NbTaGa2O8 (I-42d) by GGA-PBEsol -> direction-averaged hole mass m_h (harmonic mean) 1.261 mₑ, arithmetic mean of the Voigt and Reuss shear moduli 51.25 GPa, E_VRH 140.6 GPa, highest Gamma-point phonon wavenumber of the calculated cell 913.1 cm⁻¹, formation energy referenced to the I-4m2 phases of GaNbO4 and GaTaO4 0.426 meV atom⁻¹
LiSbO2 (P4mm), sheet, 2 layers by rev-vdW-DF2 -> direction-averaged hole mass m_h (harmonic mean) 0.722 mₑ